Computed values

compound  symmetry  case  theory  result
ZrW₂Si₂  I4/mmm, tetragonal  -  SevenNet-l3i5 (machine-learned potential)  bulk elastic modulus 169 GPa
Bi₂MgO₅  Cmcm, orthorhombic  at 9 GPa  DFT (PBE)  density of electronic states g(E) within roughly 0.4 eV on either side of the Fermi level 0.272 states/eV per atom
Ti₂ZrO₆  C2, monoclinic  -0.75% biaxial strain in the (100) plane  rigid-ion Morse (force field)  average volume per atom 21.5 Å³ per atom
SnGe  R-3m  -1.5% biaxial strain in the (11-20) plane  DFT (r2SCAN)  density of electronic states g(E) within roughly 0.2 eV on either side of the Fermi level 0.134 states/eV per atom; strain energy 4.574 meV per atom; average in-plane stress (tensile positive) -1.569 GPa